Relaxed structures from a DFT study of the ligand transfer F* + AlCl(CH3)2 → Cl* + AlF(CH3)2, which hands Cl to a top In atom (originally bonded to 3 O and 3 F) on fluorinated bixbyite In2O3(111), with 3.4 F per nm²

They can include metastable forms and reference structures, such as a clean host or a free molecule. Learned potentials proposed many of the starting structures, and made any amorphous part.

A slab (AlC2ClF12H6In48O66), relaxed in r2SCAN+rVV10 with the first 43 atoms held:
136
Lattice="14.3236 0 0 -7.1618 12.4046 0 0 0 27.5" pbc="T T F"
F 4.151 0.143 6.001
F 12.12 3.526 6
F 5.206 8.733 6
F -0.077 6.39 6.285
F 1.662 9.144 6.285
F -1.592 9.274 6.285
O 3.451 6.006 6.653
O -3.689 6.41 6.653
O 0.23 12.391 6.653
O 8.844 3.03 6.839
O 5.36 3.228 6.839
O 7.274 6.145 6.839
O 10.521 0.148 6.889
O 2.026 3.216 6.889
O 8.93 9.039 6.889
In -1.907 5.341 7.19
In 3.485 8.084 7.189
In -1.586 11.382 7.19
In 3.672 1.929 7.34
In 7.034 1.99 7.258
In 10.812 2.217 7.339
In 9.079 5.097 7.258
In 5.366 5.315 7.258
In 6.993 8.256 7.339
In -0.003 8.269 7.433
In 1.715 5.209 7.535
In -3.512 8.311 7.535
In 1.789 11.287 7.535
In 0.351 2.24 7.654
In -5.401 10.977 7.653
In 5.042 11.591 7.654
O 1.878 0.639 7.798
O 12.827 1.309 7.797
O 6.772 10.455 7.797
O -0.246 4.362 8.107
O 3.502 10.012 8.106
O -3.265 10.432 8.107
O 5.278 0.785 8.201
O 11.001 4.179 8.202
O 5.2 7.438 8.201
O -1.668 7.31 8.318
O 1.661 7.307 8.317
O -0.001 10.191 8.318
O 7.326 2.242 9.329
O 5.463 4.941 9.323
O 8.727 5.197 9.337
O 10.551 1.839 9.549
O 3.478 2.347 9.532
O 7.448 8.215 9.537
O 1.936 4.877 9.703
O -3.915 8.284 9.705
O 1.971 11.646 9.72
O 0.3 2.027 9.828
O -5.563 11.138 9.832
O 5.253 11.648 9.836
In 2.061 0.868 10.147
In 12.55 1.356 10.13
In 5.405 1.307 10.195
In 10.496 4.044 10.211
In 5.573 7.062 10.206
In 6.878 10.185 10.152
In 0.005 4.149 10.306
In -3.582 10.331 10.31
In 3.565 10.324 10.329
In 7.166 4.124 10.368
In 8.761 1.195 10.502
In 3.827 4.227 10.457
In 1.79 6.927 10.477
In 8.9 6.977 10.466
In -2.063 7.396 10.469
In 0.276 10.486 10.478
O -0.3 6.252 10.784
O 1.899 9.023 10.812
O -1.612 9.535 10.779
O -1.919 3.398 10.921
O 5.185 9.042 10.925
O -3.263 12.375 10.931
O 6.864 0.078 11.099
O 10.842 5.926 11.13
O 3.775 6.41 11.106
O 5.596 3.049 11.377
O 8.893 3.284 11.393
O 7.003 6.024 11.381
O 1.663 0.975 12.289
O 12.691 0.967 12.268
O 7.167 10.476 12.3
O 0.266 3.94 12.508
O 3.333 4.08 12.46
O 9.029 7.468 12.469
O -3.893 10.206 12.506
O 9.102 0.767 12.551
O 3.627 10.661 12.555
O 0.361 10.285 12.748
O 1.506 6.949 12.784
O -1.866 7.632 12.819
In -0.339 6.049 12.976
In 2.068 9.066 13.043
In -1.759 9.69 12.969
In -1.678 3.085 13.083
In 5.368 9.378 13.091
In -3.691 12.347 13.097
In -7.141 12.401 13.161
In 7.203 0.053 13.254
In 3.511 6.05 13.312
In 10.654 6.345 13.324
In 10.946 0.211 13.368
In 1.9 2.932 13.445
In 8.75 9.288 13.442
In 8.958 2.953 13.477
In 5.22 3.182 13.454
In 7.284 6.278 13.463
O 3.823 8.104 13.699
O -2.006 5.068 13.752
O -1.825 11.618 13.768
O 7.034 2.133 13.857
O 8.968 5.044 13.876
O 5.471 5.237 13.877
O 3.664 1.842 14.001
O 10.913 2.27 13.951
O 6.935 8.303 14.012
F 0.055 1.894 14.315
F -5.535 11.421 14.321
F 5.535 11.558 14.333
F 2.183 4.75 14.638
F -4.127 8.135 14.637
F 1.28 8.973 15.095
Cl 1.95 11.991 15.338
H 4.051 9.35 16.479
Al 1.576 9.967 16.51
H -0.868 10.696 16.701
C 3.31 9.528 17.265
C -0.123 10.29 17.394
H -0.543 9.371 17.814
H 3.268 8.617 17.869
H 3.699 10.322 17.908
H -0.032 11.003 18.217

A slab (AlC2ClF12H6In48O66), relaxed in r2SCAN+rVV10 with the first 43 atoms held:
136
Lattice="14.3236 0 0 -7.1618 12.4046 0 0 0 27.5" pbc="T T F"
F 4.151 0.143 6.001
F 12.12 3.526 6
F 5.206 8.733 6
F -0.077 6.39 6.285
F 1.662 9.144 6.285
F -1.592 9.274 6.285
O 3.451 6.006 6.653
O -3.689 6.41 6.653
O 0.23 12.391 6.653
O 8.844 3.03 6.839
O 5.36 3.228 6.839
O 7.274 6.145 6.839
O 10.521 0.148 6.889
O 2.026 3.216 6.889
O 8.93 9.039 6.889
In -1.907 5.341 7.19
In 3.485 8.084 7.189
In -1.586 11.382 7.19
In 3.672 1.929 7.34
In 7.034 1.99 7.258
In 10.812 2.217 7.339
In 9.079 5.097 7.258
In 5.366 5.315 7.258
In 6.993 8.256 7.339
In -0.003 8.269 7.433
In 1.715 5.209 7.535
In -3.512 8.311 7.535
In 1.789 11.287 7.535
In 0.351 2.24 7.654
In -5.401 10.977 7.653
In 5.042 11.591 7.654
O 1.878 0.639 7.798
O 12.827 1.309 7.797
O 6.772 10.455 7.797
O -0.246 4.362 8.107
O 3.502 10.012 8.106
O -3.265 10.432 8.107
O 5.278 0.785 8.201
O 11.001 4.179 8.202
O 5.2 7.438 8.201
O -1.668 7.31 8.318
O 1.661 7.307 8.317
O -0.001 10.191 8.318
O 7.296 2.246 9.337
O 5.436 4.936 9.33
O 8.706 5.2 9.323
O 10.549 1.844 9.537
O 3.476 2.344 9.55
O 7.451 8.216 9.531
O 1.934 4.871 9.721
O -3.909 8.287 9.703
O 1.967 11.649 9.705
O 0.296 2.028 9.837
O -5.56 11.129 9.828
O 5.262 11.651 9.832
In 2.058 0.855 10.131
In 6.88 10.182 10.146
In 5.412 1.29 10.211
In 12.54 1.353 10.152
In 10.488 4.045 10.206
In 5.587 7.067 10.195
In -0.006 4.15 10.331
In -3.574 10.322 10.306
In 3.573 10.338 10.309
In 7.147 4.134 10.369
In 8.751 1.205 10.466
In 3.813 4.217 10.503
In 1.776 6.919 10.479
In 8.905 6.975 10.455
In -2.059 7.387 10.477
In 0.271 10.49 10.469
O -0.3 6.244 10.815
O 1.898 9.029 10.778
O -1.601 9.533 10.785
O -1.927 3.391 10.925
O 5.183 9.04 10.929
O -3.262 12.363 10.919
O 6.869 0.049 11.129
O 10.822 5.93 11.104
O 3.792 6.419 11.098
O 5.556 3.059 11.393
O 8.874 3.326 11.381
O 7 6.031 11.376
O 1.653 0.927 12.27
O 12.648 0.958 12.3
O 7.172 10.473 12.286
O 9.111 0.847 12.467
O 9.024 7.477 12.459
O -3.885 10.2 12.507
O 3.621 10.669 12.505
O 0.253 3.925 12.562
O 3.27 4.138 12.553
O 1.559 6.946 12.755
O -1.896 7.624 12.792
O 0.379 10.202 12.817
In -0.349 6.073 13.047
In 2.108 9.08 12.967
In -1.756 9.672 12.976
In -1.731 3.063 13.092
In 5.374 9.425 13.095
In -3.652 12.312 13.08
In 7.146 12.383 13.159
In 7.327 0.003 13.324
In 3.602 6.137 13.253
In 10.639 6.337 13.309
In 10.827 0.18 13.442
In 1.872 2.816 13.377
In 8.748 9.291 13.445
In 8.953 2.955 13.464
In 5.238 3.168 13.478
In 7.302 6.291 13.455
O -2.069 5.037 13.686
O 3.811 8.172 13.763
O -1.771 11.604 13.751
O 3.674 1.813 13.947
O 7.044 2.113 13.875
O 8.957 5.047 13.878
O 5.487 5.245 13.858
O 10.879 2.242 14.012
O 6.922 8.309 14.001
F 0.082 1.817 14.338
F -5.554 11.401 14.315
F 5.495 11.484 14.319
F -4.144 8.136 14.638
F 1.943 11.907 14.636
F -0.022 6.678 15.134
Cl 2.273 4.661 15.367
H -0.693 3.474 16.185
Al 0.499 5.728 16.517
H -1.81 4.675 16.813
C -0.781 4.31 16.884
H 2.153 7.513 17.312
C 1.391 6.891 17.789
H -0.651 3.891 17.886
H 0.683 7.569 18.276
H 1.886 6.327 18.584

A slab (AlC2ClF12H6In48O66), relaxed in r2SCAN+rVV10 with the first 43 atoms held:
136
Lattice="14.3236 0 0 -7.1618 12.4046 0 0 0 27.5" pbc="T T F"
F 4.151 0.143 6.001
F 12.12 3.526 6
F 5.206 8.733 6
F -0.077 6.39 6.285
F 1.662 9.144 6.285
F -1.592 9.274 6.285
O 3.451 6.006 6.653
O -3.689 6.41 6.653
O 0.23 12.391 6.653
O 8.844 3.03 6.839
O 5.36 3.228 6.839
O 7.274 6.145 6.839
O 10.521 0.148 6.889
O 2.026 3.216 6.889
O 8.93 9.039 6.889
In -1.907 5.341 7.19
In 3.485 8.084 7.189
In -1.586 11.382 7.19
In 3.672 1.929 7.34
In 7.034 1.99 7.258
In 10.812 2.217 7.339
In 9.079 5.097 7.258
In 5.366 5.315 7.258
In 6.993 8.256 7.339
In -0.003 8.269 7.433
In 1.715 5.209 7.535
In -3.512 8.311 7.535
In 1.789 11.287 7.535
In 0.351 2.24 7.654
In -5.401 10.977 7.653
In 5.042 11.591 7.654
O 1.878 0.639 7.798
O 12.827 1.309 7.797
O 6.772 10.455 7.797
O -0.246 4.362 8.107
O 3.502 10.012 8.106
O -3.265 10.432 8.107
O 5.278 0.785 8.201
O 11.001 4.179 8.202
O 5.2 7.438 8.201
O -1.668 7.31 8.318
O 1.661 7.307 8.317
O -0.001 10.191 8.318
O 7.306 2.255 9.325
O 5.48 4.969 9.341
O 8.735 5.249 9.348
O 10.544 1.835 9.519
O 3.493 2.354 9.53
O 7.466 8.214 9.574
O 1.948 4.88 9.701
O -3.918 8.28 9.737
O 1.96 11.64 9.701
O 0.292 2.022 9.815
O -5.564 11.14 9.828
O 5.253 11.649 9.824
In 2.066 0.878 10.136
In 12.534 1.356 10.121
In 6.874 10.19 10.137
In 5.42 1.297 10.209
In 10.488 4.04 10.197
In 5.595 7.071 10.216
In 0.006 4.139 10.299
In -3.587 10.335 10.315
In 3.561 10.336 10.301
In 7.185 4.152 10.375
In 8.747 1.196 10.453
In 3.841 4.229 10.461
In 1.793 6.922 10.468
In -2.066 7.392 10.485
In 0.259 10.482 10.469
In 8.916 7 10.589
O -0.3 6.253 10.781
O 1.883 9.025 10.785
O -1.616 9.522 10.8
O -1.928 3.393 10.908
O 5.172 9.049 10.912
O -3.263 12.376 10.926
O 6.866 0.038 11.115
O 10.83 5.916 11.14
O 3.782 6.434 11.123
O 5.618 3.058 11.378
O 8.891 3.293 11.36
O 7.058 6.072 11.426
O 1.655 1.018 12.247
O 12.624 0.946 12.251
O 7.147 10.51 12.279
O 9.102 0.814 12.456
O 0.292 3.922 12.459
O 3.356 4.091 12.461
O -3.925 10.215 12.508
O 3.599 10.658 12.501
O 9.162 7.485 12.701
O 1.497 6.964 12.801
O 0.352 10.193 12.824
O -1.892 7.596 12.867
In -0.323 6.009 12.965
In 2.085 9.08 12.974
In -1.792 9.667 12.981
In -0.019 0.048 13.106
In -1.68 3.002 13.069
In 5.314 9.41 13.071
In -3.685 12.357 13.095
In 3.512 6.054 13.322
In 10.694 6.128 13.323
In 0.142 12.385 13.317
In 10.822 0.164 13.445
In 1.909 2.934 13.41
In 8.94 2.878 13.44
In 8.651 9.387 13.43
In 5.241 3.16 13.459
In 7.288 6.259 13.538
O -1.937 4.958 13.716
O -1.804 11.607 13.734
O 8.931 4.947 13.811
O 3.763 8.133 13.757
O 7.028 2.071 13.873
O 5.462 5.228 13.888
O 6.861 8.306 13.913
O 3.661 1.848 13.994
O 10.89 2.227 13.986
F 0.005 1.92 14.283
F 5.483 11.521 14.291
F -5.58 11.625 14.255
F 2.15 4.768 14.611
F 1.935 11.887 14.632
F -3.514 6.628 15.43
Cl -4.503 9.393 15.706
H 7.318 7.223 16.01
H 8.011 5.574 16.15
C 8 6.582 16.583
Al 9.816 7.311 16.696
H 7.537 6.482 17.569
H -2.456 7.754 18.165
C -3.507 7.515 18.346
H -3.533 6.607 18.956
H -3.917 8.32 18.962

A slab (AlC2ClF12H6In48O66), relaxed in r2SCAN+rVV10 with the first 43 atoms held:
136
Lattice="14.3236 0 0 -7.1618 12.4046 0 0 0 25" pbc="T T F"
F 4.151 0.143 6.001
F 12.12 3.526 6
F 5.206 8.733 6
F -0.077 6.39 6.285
F 1.662 9.144 6.285
F -1.592 9.274 6.285
O 3.451 6.006 6.653
O -3.689 6.41 6.653
O 0.23 12.391 6.653
O 8.844 3.03 6.839
O 5.36 3.228 6.839
O 7.274 6.145 6.839
O 10.521 0.148 6.889
O 2.026 3.216 6.889
O 8.93 9.039 6.889
In -1.907 5.341 7.19
In 3.485 8.084 7.189
In -1.586 11.382 7.19
In 3.672 1.929 7.34
In 7.034 1.99 7.258
In 10.812 2.217 7.339
In 9.079 5.097 7.258
In 5.366 5.315 7.258
In 6.993 8.256 7.339
In -0.003 8.269 7.433
In 1.715 5.209 7.535
In -3.512 8.311 7.536
In 1.789 11.287 7.535
In 0.351 2.24 7.654
In -5.401 10.977 7.654
In 5.042 11.591 7.654
O 1.878 0.639 7.798
O 12.827 1.309 7.797
O 6.772 10.455 7.797
O -0.246 4.362 8.107
O 3.502 10.012 8.106
O -3.265 10.432 8.107
O 5.278 0.785 8.201
O 11.001 4.179 8.202
O 5.2 7.438 8.201
O -1.668 7.31 8.318
O 1.661 7.307 8.317
O -0.001 10.191 8.318
O 7.326 2.242 9.33
O 5.463 4.941 9.323
O 8.727 5.197 9.337
O 10.551 1.839 9.549
O 3.478 2.347 9.532
O 7.448 8.215 9.537
O 1.936 4.877 9.703
O -3.915 8.284 9.705
O 1.971 11.646 9.72
O 0.3 2.027 9.828
O -5.563 11.138 9.832
O 5.253 11.648 9.836
In 2.061 0.868 10.147
In 12.55 1.356 10.13
In 5.405 1.307 10.195
In 10.496 4.044 10.211
In 5.573 7.062 10.206
In 6.878 10.185 10.152
In 0.005 4.149 10.306
In -3.582 10.331 10.31
In 3.565 10.324 10.329
In 7.166 4.124 10.368
In 8.761 1.195 10.502
In 3.827 4.227 10.457
In 1.79 6.927 10.477
In 8.9 6.977 10.466
In -2.063 7.396 10.469
In 0.276 10.486 10.478
O -0.3 6.252 10.784
O 1.899 9.023 10.812
O -1.612 9.535 10.779
O -1.919 3.398 10.921
O 5.185 9.042 10.925
O -3.263 12.375 10.931
O 6.864 0.078 11.099
O 10.842 5.926 11.13
O 3.775 6.41 11.106
O 5.596 3.049 11.377
O 8.893 3.284 11.393
O 7.003 6.024 11.381
O 1.663 0.975 12.289
O 12.691 0.967 12.268
O 7.167 10.476 12.3
O 0.266 3.94 12.508
O 3.333 4.08 12.46
O 9.029 7.468 12.469
O -3.893 10.206 12.506
O 9.102 0.767 12.552
O 3.627 10.661 12.555
O 0.361 10.285 12.748
O 1.506 6.949 12.784
O -1.866 7.632 12.819
In -0.339 6.049 12.976
In 2.068 9.066 13.043
In -1.759 9.69 12.969
In -1.678 3.085 13.083
In 5.368 9.378 13.091
In -3.691 12.347 13.097
In -7.141 12.401 13.161
In 7.203 0.053 13.254
In 3.511 6.05 13.312
In 10.654 6.345 13.324
In 10.946 0.211 13.368
In 1.9 2.932 13.445
In 8.75 9.288 13.442
In 8.958 2.953 13.477
In 5.22 3.182 13.454
In 7.284 6.278 13.463
O 3.823 8.104 13.699
O -2.006 5.068 13.752
O -1.825 11.618 13.768
O 7.034 2.133 13.857
O 8.968 5.044 13.876
O 5.471 5.237 13.877
O 3.664 1.842 14.001
O 10.913 2.27 13.951
O 6.935 8.303 14.012
F 0.054 1.894 14.315
F -5.535 11.421 14.321
F 5.535 11.558 14.333
F 2.183 4.75 14.638
F -4.127 8.135 14.637
F 1.28 8.973 15.095
Cl 1.95 11.991 15.338
H 4.05 9.348 16.481
Al 1.576 9.967 16.51
H -0.867 10.697 16.702
C 3.309 9.528 17.266
C -0.123 10.29 17.395
H -0.543 9.371 17.815
H 3.266 8.617 17.871
H 3.699 10.322 17.909
H -0.031 11.004 18.218

A slab (AlC2ClF12H6In48O66), relaxed in r2SCAN+rVV10 with the first 43 atoms held:
136
Lattice="14.3236 0 0 -7.1618 12.4046 0 0 0 25" pbc="T T F"
F 4.151 0.143 6.001
F 12.12 3.526 6
F 5.206 8.733 6
F -0.077 6.39 6.285
F 1.662 9.144 6.285
F -1.592 9.274 6.285
O 3.451 6.006 6.653
O -3.689 6.41 6.653
O 0.23 12.391 6.653
O 8.844 3.03 6.839
O 5.36 3.228 6.839
O 7.274 6.145 6.839
O 10.521 0.148 6.889
O 2.026 3.216 6.889
O 8.93 9.039 6.889
In -1.907 5.341 7.19
In 3.485 8.084 7.189
In -1.586 11.382 7.19
In 3.672 1.929 7.34
In 7.034 1.99 7.258
In 10.812 2.217 7.339
In 9.079 5.097 7.258
In 5.366 5.315 7.258
In 6.993 8.256 7.339
In -0.003 8.269 7.433
In 1.715 5.209 7.535
In -3.512 8.311 7.536
In 1.789 11.287 7.535
In 0.351 2.24 7.654
In -5.401 10.977 7.654
In 5.042 11.591 7.654
O 1.878 0.639 7.798
O 12.827 1.309 7.797
O 6.772 10.455 7.797
O -0.246 4.362 8.107
O 3.502 10.012 8.106
O -3.265 10.432 8.107
O 5.278 0.785 8.201
O 11.001 4.179 8.202
O 5.2 7.438 8.201
O -1.668 7.31 8.318
O 1.661 7.307 8.317
O -0.001 10.191 8.318
O 7.296 2.246 9.337
O 5.436 4.936 9.33
O 8.706 5.2 9.323
O 10.55 1.844 9.537
O 3.476 2.344 9.55
O 7.451 8.217 9.53
O 1.934 4.871 9.721
O -3.91 8.287 9.703
O 1.967 11.649 9.705
O 0.296 2.028 9.837
O -5.56 11.129 9.828
O 5.262 11.651 9.833
In 2.059 0.855 10.131
In 6.88 10.182 10.146
In 5.413 1.29 10.211
In 12.54 1.353 10.153
In 10.489 4.045 10.207
In 5.586 7.067 10.195
In -0.005 4.15 10.332
In -3.574 10.322 10.306
In 3.573 10.338 10.309
In 7.147 4.134 10.369
In 8.751 1.205 10.466
In 3.812 4.216 10.503
In 1.776 6.919 10.478
In 8.905 6.975 10.455
In -2.06 7.388 10.477
In 0.272 10.49 10.469
O -0.299 6.244 10.812
O 1.898 9.029 10.778
O -1.6 9.534 10.784
O -1.927 3.39 10.926
O 5.183 9.039 10.93
O -3.262 12.363 10.919
O 6.87 0.05 11.13
O 10.822 5.931 11.103
O 3.792 6.419 11.098
O 5.556 3.059 11.393
O 8.874 3.326 11.381
O 7 6.031 11.376
O 1.654 0.927 12.269
O 12.649 0.958 12.302
O 7.172 10.473 12.287
O 9.112 0.847 12.467
O 9.024 7.477 12.458
O -3.884 10.201 12.508
O 3.621 10.669 12.504
O 0.253 3.926 12.563
O 3.27 4.138 12.552
O 1.559 6.946 12.755
O -1.896 7.624 12.79
O 0.379 10.202 12.817
In -0.35 6.073 13.043
In 2.107 9.079 12.967
In -1.755 9.672 12.976
In -1.73 3.063 13.095
In 5.374 9.425 13.096
In -3.651 12.312 13.08
In 7.148 12.383 13.16
In 7.328 0.003 13.324
In 3.601 6.137 13.253
In 10.639 6.338 13.309
In 10.828 0.179 13.442
In 1.872 2.816 13.378
In 8.748 9.291 13.445
In 8.955 2.955 13.464
In 5.239 3.167 13.478
In 7.302 6.291 13.454
O -2.07 5.039 13.685
O 3.81 8.173 13.767
O -1.77 11.604 13.752
O 3.675 1.813 13.948
O 7.045 2.114 13.876
O 8.957 5.047 13.877
O 5.487 5.244 13.856
O 10.88 2.242 14.014
O 6.922 8.308 14.001
F 0.087 1.815 14.338
F -5.553 11.401 14.315
F 5.494 11.481 14.319
F -4.145 8.135 14.638
F 1.943 11.906 14.636
F -0.027 6.687 15.125
Cl 2.276 4.664 15.363
H -0.703 3.499 16.174
Al 0.507 5.746 16.508
C -0.765 4.326 16.889
H -1.794 4.696 16.852
H 2.177 7.532 17.256
C 1.413 6.927 17.753
H -0.61 3.892 17.881
H 0.716 7.621 18.231
H 1.912 6.375 18.553

A slab (AlC2ClF12H6In48O66), relaxed in r2SCAN+rVV10 with the first 43 atoms held:
136
Lattice="14.3236 0 0 -7.1618 12.4046 0 0 0 25" pbc="T T F"
F 4.151 0.143 6.001
F 12.12 3.526 6
F 5.206 8.733 6
F -0.077 6.39 6.285
F 1.662 9.144 6.285
F -1.592 9.274 6.285
O 3.451 6.006 6.653
O -3.689 6.41 6.653
O 0.23 12.391 6.653
O 8.844 3.03 6.839
O 5.36 3.228 6.839
O 7.274 6.145 6.839
O 10.521 0.148 6.889
O 2.026 3.216 6.889
O 8.93 9.039 6.889
In -1.907 5.341 7.19
In 3.485 8.084 7.189
In -1.586 11.382 7.19
In 3.672 1.929 7.34
In 7.034 1.99 7.258
In 10.812 2.217 7.339
In 9.079 5.097 7.258
In 5.366 5.315 7.258
In 6.993 8.256 7.339
In -0.003 8.269 7.433
In 1.715 5.209 7.535
In -3.512 8.311 7.536
In 1.789 11.287 7.535
In 0.351 2.24 7.654
In -5.401 10.977 7.654
In 5.042 11.591 7.654
O 1.878 0.639 7.798
O 12.827 1.309 7.797
O 6.772 10.455 7.797
O -0.246 4.362 8.107
O 3.502 10.012 8.106
O -3.265 10.432 8.107
O 5.278 0.785 8.201
O 11.001 4.179 8.202
O 5.2 7.438 8.201
O -1.668 7.31 8.318
O 1.661 7.307 8.317
O -0.001 10.191 8.318
O 7.306 2.255 9.325
O 5.48 4.969 9.341
O 8.735 5.249 9.348
O 10.544 1.835 9.519
O 3.493 2.354 9.53
O 7.466 8.214 9.574
O 1.948 4.88 9.701
O -3.918 8.28 9.737
O 1.96 11.64 9.701
O 0.292 2.022 9.815
O -5.564 11.14 9.828
O 5.253 11.649 9.824
In 2.066 0.878 10.136
In 12.534 1.356 10.121
In 6.874 10.19 10.137
In 5.42 1.297 10.209
In 10.488 4.04 10.197
In 5.595 7.071 10.216
In 0.006 4.139 10.299
In -3.587 10.335 10.315
In 3.561 10.336 10.301
In 7.185 4.152 10.375
In 8.747 1.196 10.453
In 3.841 4.229 10.461
In 1.793 6.921 10.468
In -2.066 7.392 10.485
In 0.259 10.482 10.469
In 8.916 7 10.589
O -0.3 6.253 10.781
O 1.883 9.025 10.785
O -1.616 9.522 10.8
O -1.928 3.393 10.908
O 5.172 9.049 10.912
O -3.264 12.376 10.926
O 6.866 0.038 11.115
O 10.83 5.916 11.141
O 3.782 6.434 11.123
O 5.618 3.058 11.378
O 8.891 3.293 11.36
O 7.058 6.072 11.426
O 1.655 1.018 12.247
O 12.624 0.946 12.251
O 7.147 10.51 12.278
O 9.102 0.813 12.456
O 0.292 3.922 12.459
O 3.356 4.09 12.461
O -3.925 10.215 12.508
O 3.598 10.658 12.501
O 9.162 7.485 12.701
O 1.497 6.964 12.801
O 0.352 10.193 12.824
O -1.893 7.595 12.868
In -0.323 6.009 12.965
In 2.084 9.08 12.974
In -1.792 9.667 12.981
In -0.019 0.048 13.106
In -1.68 3.002 13.069
In 5.313 9.41 13.071
In -3.685 12.357 13.095
In 3.512 6.054 13.322
In 10.693 6.128 13.324
In 0.142 12.385 13.317
In 10.822 0.164 13.445
In 1.908 2.934 13.41
In 8.94 2.878 13.44
In 8.65 9.387 13.43
In 5.241 3.16 13.459
In 7.288 6.259 13.537
O -1.937 4.958 13.716
O -1.804 11.607 13.734
O 8.931 4.947 13.811
O 3.763 8.133 13.757
O 7.028 2.071 13.873
O 5.462 5.228 13.888
O 6.861 8.305 13.912
O 3.661 1.848 13.994
O 10.89 2.226 13.986
F 0.005 1.92 14.283
F 5.483 11.521 14.291
F -5.58 11.625 14.255
F 2.15 4.768 14.611
F 1.935 11.887 14.632
F -3.517 6.626 15.431
Cl -4.504 9.392 15.706
H 7.315 7.223 16.006
H 8.004 5.574 16.151
C 7.995 6.583 16.581
Al 9.811 7.31 16.695
H 7.53 6.486 17.567
H -2.462 7.748 18.169
C -3.514 7.513 18.348
H -3.545 6.607 18.96
H -3.923 8.321 18.961

A slab (AlC2ClF12H6In48O66), relaxed in r2SCAN+rVV10 with the first 43 atoms held:
136
Lattice="14.3236 0 0 -7.1618 12.4046 0 0 0 25" pbc="T T F"
F 4.151 0.143 6.001
F 12.12 3.526 6
F 5.206 8.733 6
F -0.077 6.39 6.285
F 1.662 9.144 6.285
F -1.592 9.274 6.285
O 3.451 6.006 6.653
O -3.689 6.41 6.653
O 0.23 12.391 6.653
O 8.844 3.03 6.839
O 5.36 3.228 6.839
O 7.274 6.145 6.839
O 10.521 0.148 6.889
O 2.026 3.216 6.889
O 8.93 9.039 6.889
In -1.907 5.341 7.19
In 3.485 8.084 7.189
In -1.586 11.382 7.19
In 3.672 1.929 7.34
In 7.034 1.99 7.258
In 10.812 2.217 7.339
In 9.079 5.097 7.258
In 5.366 5.315 7.258
In 6.993 8.256 7.339
In -0.003 8.269 7.433
In 1.715 5.209 7.535
In -3.512 8.311 7.536
In 1.789 11.287 7.535
In 0.351 2.24 7.654
In -5.401 10.977 7.654
In 5.042 11.591 7.654
O 1.878 0.639 7.798
O 12.827 1.309 7.797
O 6.772 10.455 7.797
O -0.246 4.362 8.107
O 3.502 10.012 8.106
O -3.265 10.432 8.107
O 5.278 0.785 8.201
O 11.001 4.179 8.202
O 5.2 7.438 8.201
O -1.668 7.31 8.318
O 1.661 7.307 8.317
O -0.001 10.191 8.318
O 7.326 2.242 9.33
O 5.463 4.941 9.323
O 8.727 5.197 9.337
O 10.551 1.84 9.549
O 3.478 2.347 9.532
O 7.448 8.215 9.537
O 1.936 4.877 9.703
O -3.915 8.284 9.705
O 1.971 11.646 9.72
O 0.299 2.027 9.828
O -5.563 11.138 9.832
O 5.253 11.648 9.836
In 2.061 0.868 10.147
In 12.55 1.356 10.13
In 5.405 1.307 10.195
In 10.496 4.044 10.211
In 5.573 7.062 10.206
In 6.878 10.185 10.152
In 0.005 4.149 10.306
In -3.582 10.331 10.31
In 3.565 10.324 10.328
In 7.166 4.124 10.368
In 8.761 1.195 10.502
In 3.827 4.227 10.457
In 1.79 6.927 10.477
In 8.9 6.977 10.466
In -2.063 7.396 10.469
In 0.276 10.486 10.478
O -0.3 6.252 10.784
O 1.899 9.023 10.811
O -1.612 9.535 10.779
O -1.919 3.398 10.921
O 5.185 9.042 10.925
O -3.263 12.375 10.931
O 6.864 0.078 11.099
O 10.842 5.926 11.13
O 3.775 6.41 11.106
O 5.596 3.049 11.377
O 8.893 3.284 11.393
O 7.003 6.024 11.381
O 1.663 0.975 12.289
O 12.691 0.967 12.268
O 7.167 10.475 12.3
O 0.266 3.94 12.508
O 3.334 4.08 12.461
O 9.029 7.468 12.469
O -3.893 10.206 12.506
O 9.102 0.767 12.551
O 3.627 10.661 12.555
O 0.361 10.285 12.748
O 1.506 6.949 12.784
O -1.866 7.632 12.818
In -0.339 6.049 12.976
In 2.068 9.066 13.043
In -1.759 9.69 12.969
In -1.678 3.085 13.083
In 5.368 9.378 13.091
In -3.691 12.347 13.097
In -7.141 12.401 13.161
In 7.203 0.053 13.254
In 3.512 6.05 13.312
In 10.654 6.345 13.324
In 10.946 0.211 13.368
In 1.9 2.932 13.445
In 8.75 9.288 13.442
In 8.958 2.953 13.477
In 5.22 3.182 13.454
In 7.284 6.278 13.463
O 3.823 8.104 13.699
O -2.006 5.068 13.752
O -1.825 11.618 13.769
O 7.034 2.133 13.857
O 8.968 5.044 13.876
O 5.471 5.237 13.877
O 3.664 1.842 14.001
O 10.913 2.27 13.951
O 6.935 8.303 14.012
F 0.054 1.894 14.315
F -5.535 11.421 14.321
F 5.535 11.558 14.333
F 2.183 4.75 14.638
F -4.126 8.136 14.637
F 1.28 8.973 15.094
Cl 1.95 11.991 15.338
H 4.052 9.359 16.476
Al 1.576 9.967 16.509
H -0.873 10.679 16.694
C 3.31 9.528 17.263
C -0.123 10.292 17.392
H -0.535 9.378 17.832
H 3.271 8.611 17.858
H 3.696 10.317 17.914
H -0.035 11.022 18.201
